DFT results

inward diffusion of P at the Pd(100) surface (1.6 P atoms/nm², from its most stable site on the surface to that up to 2.15 Å deep) was studied in rev-vdW-DF2 (remark: not checked against measurements; the highest saddle was missed, so the barrier is only a lower bound; the saddle leads to a state with a displaced host atom), where its pre-exponential factor k0 of the rate coefficient at 300 °C equals 5.2e+12 s⁻¹.
Zn at the Al position adjacent to Si at the Al position (Zn_Al–Si_Al) in alpha-Al2O3 (#167) (charge 0, atom: Zn with 6 O at 1.91 to 2.25 Å, part of the defect) was studied in HSE06 ΔSCF on r2SCAN geometries (remark: such values missed their lab check, which had only other elements), where its Zn 2p binding energy minus that of zinc substituting for aluminum in charge state -1 equals 0.60 eV.
Within DFT-HSE06, O_i near the a-HfO2/a-In3GaZn2O8 interface (site 0.3 Å deep on the a-In3GaZn2O8 side of interface 2, coordination 1 Hf + 1 In + 1 O for q = 0, 2 Hf + 1 In for q = -2) (remark: one site in one model) is found to have a net magnetic moment (spin only) in charge state 0 of 0.00 Bohr magnetons, a nearest-neighbour distance of the O atom (O–O), q = 0 of 1.440 angstrom and a net atomic charge on the O atom from IAO population analysis, charge state 0 of -0.43 e.
the third transition state in the aqueous cleavage of the Si-Si bond of SiF2-Si on an edge of a ten-atom cage cut from silicon and capped with H, as on a (100) face (a cluster model of silicon) by HF with H3O⁺ (3 further explicit waters, etchant at 1 mol/L, its parts already together, associative path; at this point: 2 H transfers) was studied in B3LYP-D4/C-PCM, where its interatomic distance r(Si-Si) for the bond to the departing group equals 5.128 angstrom and its abs(ν_imag) equals 636 cm⁻¹.